We ran HSE06 on r²SCAN geometries on a Ga atom (neighbours O at 1.87, 1.89, 1.95 and 2.20 Å; H at 1.62 Å; nearest metal Zn at 3.03 Å; 1.62 Å from the defect) at an O vacancy holding one H (charge -1; as H on metal; the missing O was bonded to 1 In, 1 Ga and 2 Zn; nearest metals Ga at 1.8 Å, Zn at 1.8 Å, In at 2.4 Å, Zn at 2.4 Å and Ga at 2.6 Å) in amorphous In-Ga-Zn oxide (In:Ga:Zn = 3:2:1) (remark: such values missed their lab check; a learned potential made the glass; it may ionize in a larger cell; metals trap two of the electrons, and in HSE06 such forms are almost never as stable as charge +1) and found that its quadrupole coupling C_Q of ⁷¹Ga is 10.6 MHz and its field-gradient asymmetry η is 0.65. We ran r2SCAN on interstitial Ag in amorphous Si4O5N2 (in charge state +1, mean value across supercells) (remark: a learned potential made the glass) and found that its Bader charge of Ag (at the start of migration) is 0.67 e, its net spin moment (at the start of migration) is 0.0 μB, its distance from Ag to its nearest atom (at the start of migration) is 2.25 Å and its strain energy of the glass (at the start of migration) is 0.33 eV. We ran r²SCAN on HSE06 geometries on the Si–C complex (Si_{Zr}–C_{O}) in baddeleyite (ZrO2) (charge +1, spin 1/2, on the O site with 4 Zr at a mean 2.21 Å, about C1 symmetry, nucleus: O with 1 Si at 1.65 Å and 2 Zr at 2.13 to 2.20 Å, 2.68 Å from the atom with the most spin) (remark: this charge is never the stable one) and found that its quadrupole coupling eQVzz/h of ¹⁷O is -2.85 MHz and its net spin on the atom (in its Voronoi cell) is 0.010 electrons. When AlClI* → AlI* + Cl*, Al/Cu-terminated η2-CuAl(001), axes b < c < a is calculated with harmonic transition-state theory on r²SCAN+rVV10//rev-vdW-DF2 (remark: the same calculation in rev-vdW-DF2 missed its lab check on barriers), the log10 of the forward rate constant in s⁻¹ (200 °C) is 5.6, the log10 of the forward rate constant in s⁻¹ (300 °C) is 6.9, the log10 of the forward rate constant in s⁻¹ (400 °C) is 7.7 and the log10 of the backward rate constant in s⁻¹ (300 °C, per site at unit coverages) is 7.3. We ran RPBE at r²SCAN's lattice on the N–La complex (N_{O}–La_{Zr}) in ordered Hf0.5Zr0.5O2 (space group Pc, #7) (polar o-phase, alternating Hf/Zr (001) layers, q = +2, 3-coordinate O site, defect point group C1) and found that its mean distance from N to 2 O neighbours (for the defect's N) is 1.478 Å. We ran PBEsol on the band of the S-H stretch of SH bonded to Ge (one mode per cell) at the reacting site before the step S-H* + SiMe3(NMe2) → S-SiMe3* + HNMe2 on fully passivated Ge(100)-2×1 with one SH on each dimer atom along one side of the row and one H on each along the other (cell area 1.3 nm²) and found that its harmonic wavenumber is 2578 cm-1. We ran HSE06 on the Li–Fe complex (Li_{Ga}–Fe_{Ga}) in GaN (most stable geometry for each charge state) (remark: not checked against measurements) and found that its relaxation volume (charge -2, Fermi level at the valence band top) is 2.6 Å³, its relaxation volume (charge -2, Fermi level at the conduction band bottom) is -9.6 Å³, its slope of the formation energy with tensile biaxial strain in the (001) plane (charge -2, Fermi level at the valence band top) is -24 meV/%, its slope of the formation energy with tensile strain under uniaxial stress along [100] (charge -2, Fermi level at the valence band top, minimum over orientations) is -12 meV/% and its slope of the formation energy with tensile strain under uniaxial stress along [100] (charge -2, Fermi level at the valence band top, maximum over orientations) is -6 meV/%. When the gas-phase silylation SiF4 + Si2Cl6 → SiCl3SiF3 + SiCl3F is calculated with ωB97X-D3(BJ), the activation entropy at 298 K and 1 bar (from separated reactants, singlet path) is -169.8 J/(mol K) and the zero-point contribution to the activation enthalpy (from separated reactants, singlet path) is 1.4 kJ/mol. When SiHCl3(ads) → SiHCl2(ads) + Cl(ads) on Si-terminated IrSi(011), axes b < a < c, at an Ir precoverage of 19.1 nm⁻² (surface cell area 1.57 nm²) is calculated with RPBE//rev-vdW-DF2 (remark: the surface itself rearranges; the saddle is mainly another motion than the bond's breaking), the energy of the transition state relative to the gas-phase reactant is 0.72 eV. When polar orthorhombic HfO2 (space group 29) with cation-site Y at 6.25% and compensating O vacancies on 1.56% of the O sublattice ((111) layer biaxially strained by 0%, one Hf30Y2O63 quasirandom cell, no configurational averaging) is calculated with PBEsol (remark: not checked against measurements), the calculated band gap (counting any defect levels) is 3.42 eV. When gaseous FeF (name: iron monofluoride) is calculated with binary-encounter-Bethe (BEB) theory on G0W0 levels//ωB97X-D3(BJ) (remark: not checked against measurements; a ground state's spin is unsure), the peak total electron-impact ionization cross section is 5.13 Å² and the electron energy at the peak of the ionization cross section is 98 eV. When Ru(CH3)Cp(CO)2 adsorbed on Ru(0001) precovered with 1.9 (Cp) per nm² (surface cell area 1.59 nm²) is calculated with rev-vdW-DF2, the net Bader charge on the adsorbate is -1.13 e, the work function change on adsorption is -0.20 eV and the highest harmonic wavenumber of the adsorbate is 3160 cm-1. When substitutional Mo on the Ti site in antiferrodistortive SrTiO3 (charge 0, spin 1, about C4h symmetry, nucleus: O with 1 Ti at 1.88 Å, 1 Mo at 2.02 Å and 4 Sr at 2.78 to 2.80 Å, 2.02 Å from the atom with the most spin, mean of 2 alike) is calculated with PBEsol on HSE06 geometries (remark: some of the distortion may be the host's own), the isotropic ¹⁷O hyperfine coupling a is 2.97 MHz, the axial ¹⁷O hyperfine coupling b (A∥ = a + 2b) is 0.80 MHz, the quadrupole coupling eQVzz/h of ¹⁷O is -1.16 MHz and the net spin on the atom (in its Voronoi cell) is 0.047 electrons. We ran r2SCAN on C on O's site in alpha-Ga2O3 (space group R-3c) (charge -1, 1 unpaired electron) and found that its displacement of C from the lattice site is 0.02 Å. We ran rev-vdW-DF2 on RhF6 adsorbed on Rh(111) precovered with 9.9 H per nm² (1.01 nm² cell) and found that its net Bader charge on the adsorbate is -1.26 e, its work function change on adsorption is 2.15 eV and its highest harmonic wavenumber of the adsorbate is 634 cm-1. We ran HSE06 on the H–As complex (H_{i}–As_{Si}) in 4H-SiC (space group P6_3mc, #186) (h configuration on the Si sublattice, M(q = +2) = 0 μ_B, M(q = +1) = 1 μ_B, with the q = +1 state metastable) (remark: one charge is never the lowest (negative U); the pair isn't bound at some charges) and found that its transition level above valence band (+2/+1) is 2.02 eV and its transition level below conduction band (+2/+1) is 1.12 eV.